Crystal	Space group	Theory	Phonon-limited resistivity at 300 K [μΩ cm]
SrCaAuZn	Amm2, orthorhombic	r2SCAN	23.3